{"compound": "H-containing amorphous SiBCN (8 at.% H, simulated as Si₂₈B₂₄N₅₄C₈H₁₀)", "system": "reaction B-N + CH3OH → B-OCH3 + H-N of one molecule with one B-N bond, representative site, bond length 1.51 Å, first shell of attacked B: 2 N + 1 C, first shell of leaving N: 1 B + 2 Si at 124° and 140° to the bond", "method": "PBE0-D3(BJ) on r2SCAN+rVV10 geometries", "remark": "the same calculation in r2SCAN+rVV10 missed its lab check on reaction energies; the glass is a bond-switching model; this glass's gap and easiest reactions may be those of defects; the attacked bond doesn't fully break", "reaction energy (from the free gas and the empty glass, negative if favourable) [eV]": -0.01}
{"compound": "the reaction Si2H6* → 2 SiH3* on Si-terminated Mo3Si(110) precovered with 17.7 F per nm²", "system": "1.35 nm² cell", "method": "rev-vdW-DF2", "remark": "not checked against measurements; the surface itself rearranges; it may split as it lands; the layer rearranges into a higher form than its reference, and a lower one may exist", "reaction energy (each species adsorbed separately) [eV]": 3.04}
{"compound": "orthorhombic GeSe", "system": "Pd_Ge", "method": "HSE06", "distance from the Pd atom to its nearest neighbour, Se (charge 0) [Å]": 2.46, "displacement of the Pd atom from the lattice site (charge 0) [Å]": 1.44, "distance from the Pd atom to its nearest neighbour, Ge (charge -1) [Å]": 2.49, "displacement of the Pd atom from the lattice site (charge -1) [Å]": 1.46, "distance from the Pd atom to its nearest neighbour, Se (charge -2) [Å]": 2.51, "displacement of the Pd atom from the lattice site (charge -2) [Å]": 1.20}
{"compound": "4H-CSi", "system": "nearest-neighbor As_Si–Hᵢ pair, Si k-site, spin moment 0 μB at q = +2, 1 μB at q = +1, not the ground-state structure at q = +2 but a metastable one", "method": "DD-r2SCAN", "remark": "one charge is never the lowest (negative U); the pair isn't bound at some charges; such values missed their lab check", "relaxation energy (charge +2, from the geometry of charge +1) [eV]": 1.40}
{"compound": "an intermediate of the gas-phase ligand exchange SnCl2 + Ga(CH3)3 → Sn(CH3)Cl + Ga(CH3)2Cl", "system": "singlet, with both the old and the new bonds", "method": "ωB97X-D3(BJ)", "Ga-Cl distance (bond that the reaction forms) [Å]": 2.44, "Ga-Cl Mayer bond order (bond that the reaction forms)": 0.42}
{"compound": "subsurface interstitial F under the Rh(100) surface", "system": "1.7 F atoms/nm², most stable site 2.15 to 4.3 Å deep", "method": "rev-vdW-DF2", "remark": "this method missed its lab check on pure metals", "absorption energy (F taken from gaseous HF minus ½ H2, negative if exothermic) [eV]": 5.17, "energy relative to F on the surface [eV]": 5.38}
{"compound": "anatase O₂Ti", "system": "Crᵢ, in the most stable geometry along its diffusion pathway", "method": "PBEsol", "remark": "a rival form or path lies close; not checked against measurements", "relaxation volume (charge +3, Fermi level at the valence band top) [Å³]": 11.0, "relaxation volume (charge +3, Fermi level at the conduction band bottom) [Å³]": 7.4}
{"compound": "rearranged form of amorphous SiO2 with OH", "system": "recoil ejection of Si(OH) from the surface, kick along the outward normal to the group Si(OH) as a whole, which has 3 Si-O bonds to the surface and whose Si lies 1.69 Å below the highest atom, 1.45 nm² cell at 0 K", "method": "HSE06 on r2SCAN geometries", "remark": "not checked against measurements; a learned potential made the glass", "frozen-atom removal energy (to take neutral Si(OH) far away with every atom frozen) [eV]": 15.56}
{"compound": "Cu", "space_group": "Fm-3m, cubic", "system": "(100) cleavage with Se replacing Cu atoms at the fracture plane, selenium sheet concentration 3.92/nm², equivalent to 1 in every 4 primitive planar cells, neutral supercell, split at an interlayer distance of 1.79 Å and then relaxed, Se on the exposed face", "method": "r2SCAN", "work function (of the face with Se) [eV]": 4.61}
{"compound": "a free-standing (111) film of 6 cation layers cut from polar orthorhombic (Pca21) ZrO2", "system": "polar axis c, with 1 × (OH⁻ added on the positive face and H⁺ added on the negative face), doped with 2 Y for Zr and 1 O vacancy per 46 Å² cell, dopants in the middle layers", "method": "LDA on r2SCAN+rVV10 geometries", "remark": "not checked against measurements; sensitive to the arrangement of H; its sign can depend on which middle layer the dopants took", "change on doping in the vacuum-level step (polarization's positive face minus polarization's negative face) [eV]": 0.57}
{"compound": "reaction Ir(MeCp)(chd)* + O* → Ir(chd)* + cyclo[C(CH3)(O)CHCHCHCH]* on Ir(111) precovered with 5.0 O per nm²", "system": "1.61 nm² cell, chd: 1,3-cyclohexadiene", "method": "optB88-vdW//rev-vdW-DF2", "remark": "the same calculation in rev-vdW-DF2 missed its lab check on clean surfaces' barriers; the path may rise further; only an estimate, as no saddle converged", "activation barrier from the separately adsorbed reactants [eV]": 1.82}
{"compound": "Al₂Cu", "space_group": "I4/mcm, tetragonal", "system": "tin atoms randomly occupying aluminum lattice sites, 9% of Al sites, equivalent to 6.2 per 100 total lattice sites, no thermal vibrations, isotropic average", "method": "r2SCAN + Kubo-Greenwood on PBEsol geometries", "remark": "may be somewhat high, as the method gives the perfect crystal a resistivity too", "residual resistivity [μΩ cm]": 3.9, "residual resistivity per defect concentration [μΩ cm per % of sites]": 0.63}
{"compound": "an extra Au atom in amorphous TaB2", "system": "relaxed from the largest voids, mean over sites", "method": "RPBE on r2SCAN geometries", "remark": "the same calculation in r2SCAN missed its lab check; a learned potential made the glass; other atoms move most in some hops; single hops understate the barrier to diffusion", "barrier of the easiest single hop [eV]": 1.97, "solution energy at the easiest hop's saddle (against bulk Au) [eV]": 4.01}
{"compound": "indium gallium oxide (amorphous, 1 In per 5 Ga)", "system": "O atom (bonded to 3 Ga; 2.98 Å from the defect) at interstitial H (charge -1; as a hydroxyl; nearest metals Ga at 2.2 Å, Ga at 2.4 Å, In at 2.7 Å, In at 3.0 Å and Ga at 3.2 Å)", "method": "HSE06 on r2SCAN geometries", "remark": "such values missed their lab check; a learned potential made the glass; metals trap two of the electrons, and in HSE06 such forms are almost never as stable as charge +1; includes a lasting rearrangement of the glass; the sign means little, as η is near 1", "quadrupole coupling C_Q of ¹⁷O [MHz]": -5.18}
{"compound": "amorphous mixed oxide of indium, gallium and zinc in the atomic proportions 3:1:2", "system": "O atom (bonded to 1 Ga and 3 Zn; 3.06 Å from the defect) at an O vacancy holding two H (charge 0; as two H on metals; the missing O was bonded to 2 In, 1 Ga and 1 Zn; nearest metals In at 2.0 Å, In at 2.2 Å, Ga at 2.3 Å, Zn at 2.8 Å and Ga at 3.3 Å)", "method": "r2SCAN", "remark": "such values missed their lab check; a learned potential made the glass; includes a lasting rearrangement of the glass", "quadrupole coupling C_Q of ¹⁷O [MHz]": -2.58, "field-gradient asymmetry η": 0.78}
{"compound": "Si₃N₄-covered Si(111)", "system": "N atom (bonded to 3 Si at 1.74 to 1.82 Å; 3.4 Å from the defect's centre; 0.7 Å into the amorphous Si3N4 from the interface) at an N vacancy (charge -1; 1.2 Å into the amorphous Si3N4 from the interface) in a stack", "method": "HSE06 ΔSCF", "remark": "atoms' shifts narrowly missed their lab check; one small model of the interface", "core-level N 1s binding-energy shift (relative to the same atom without the defect) [eV]": -0.86}
{"compound": "Ir_Si in the topmost plane of tetragonal MoSi₂(112) (Si termination)", "system": "iridium relaxes away from the ideal site", "method": "BEEF-vdW on rescaled rev-vdW-DF2 geometries", "remark": "the same calculation in rev-vdW-DF2 missed its lab check on pure metals; a whole plane shifted sideways, so it may depend on the slab's size", "substitution energy (Ir taken from solid Ir, Si returned to solid Si) [eV]": 1.03, "segregation energy (from the like site 4.4 Å deep, negative if this site is favored) [eV]": -1.60}
{"compound": "Si₂Cl₆(ads) → 2 SiCl₃(ads) on NbSi₂(10-12) (Si-terminated) with a preadsorbed Cl coverage of 7.8 nm⁻²", "system": "surface cell area 1.53 nm²", "method": "optB88-vdW//rev-vdW-DF2", "remark": "the same calculation in rev-vdW-DF2 missed its lab check on clean surfaces' barriers; the surface itself rearranges; the layer rearranges into a lower form than its reference; counts from the reactant's rearranged layer; the top may be too high, as its layer is in a higher form than the reactant's; only an estimate, as no saddle converged", "activation barrier from the adsorbed reactant [eV]": 4.13}
{"compound": "gaseous AlMe2(NMe2)", "system": "name: (dimethylamido)dimethylaluminium", "method": "G0W0@ωB97X-D3(BJ)//ωB97X-D3(BJ)", "remark": "not checked against measurements", "binding energy of occupied level 2 (counted from the highest, with levels of like energy grouped) [eV]": 10.1, "binding energy of occupied level 3 (counted from the highest, with levels of like energy grouped) [eV]": 11.1, "binding energy of occupied level 4 (counted from the highest, with levels of like energy grouped) [eV]": 12.9, "binding energy of occupied level 5 (counted from the highest, with levels of like energy grouped) [eV]": 12.9, "binding energy of occupied level 6 (counted from the highest, with levels of like energy grouped) [eV]": 13.6, "binding energy of occupied level 7 (counted from the highest, with levels of like energy grouped) [eV]": 13.8}
{"compound": "CH₃OH* → CH₃* + OH* on the Ru(10-15) surface with 1.8 PhEt nm⁻² preadsorbed", "system": "1.69 nm² cell, PhEt: ethylbenzene", "method": "RPBE//rev-vdW-DF2", "remark": "only an estimate, as no saddle converged", "reverse activation barrier from the separately adsorbed products [eV]": 2.56, "energy of the transition state relative to the gas-phase reactant [eV]": 1.50}
{"compound": "Mo", "space_group": "Im-3m, cubic", "system": "pair of off-center substitutional F atoms on Mo sites, supercell of 108 sites, the two F 2.32 Å apart on sites 2.73 Å apart, no host atom adjacent to both, 4 Mo around each", "method": "r2SCAN", "change in the relaxation volume on pairing [Å³]": -0.5, "largest displacement of a host atom [Å]": 0.11, "Bader charge of F [e]": -0.76, "shortest F-Mo distance [Å]": 2.13, "displacement of F off the lattice site [Å]": 1.13}
{"compound": "[VO₂(C₃H₄O₄)(H₂O)₃]⁺(aq) + C₃H₄O₄(aq) ⇌ [VO(C₃H₃O₄)(C₃H₄O₄)(OH)]⁺(aq) + 3 H₂O", "system": "ligand, in any protonation state: malonate", "method": "r2SCAN-D4/SMD//B3LYP-D4 with no outer waters", "remark": "not checked against measurements, and ωB97M-V/SMD's mean absolute error on binding constants is 9.3 log units", "log10 of the equilibrium constant at 25 °C": 0.6}
{"compound": "amorphous In-Zn oxide (In:Zn = 1:1)", "system": "O atom (bonded to 2 In and 3 Zn; to 2 In and 2 Zn without the defect; 2.67 Å from the defect) at an O vacancy (charge 0; the missing O was bonded to 2 In and 2 Zn; nearest metals Zn at 1.7 Å, In at 1.8 Å, In at 2.1 Å, Zn at 2.3 Å and Zn at 3.0 Å)", "method": "r2SCAN", "remark": "not checked against measurements; a learned potential made the glass; with the core hole its sign may differ", "initial-state O 1s binding-energy shift (relative to its element's mean in the defect-free film) [eV]": 0.21, "initial-state O 1s binding-energy shift (relative to the same atom without the defect) [eV]": 0.30}
{"compound": "oxygen interstitial (O_i) in a-In-Ga-Zn-O with In:Ga:Zn = 4:1:1", "system": "at a site where it sits at charge 0 as a peroxide ion, one O bonded to In at 2.15 and 2.37 Å, the other O to In at 2.15, 2.28 and 2.38 Å, EF at the CBM, referenced to ½O₂", "method": "HISS", "remark": "a learned potential made the glass; not checked against measurements, and a related check on crystals missed; one site in one model; includes a lasting rearrangement of the glass", "formation energy (charge -2) [eV]": -1.72}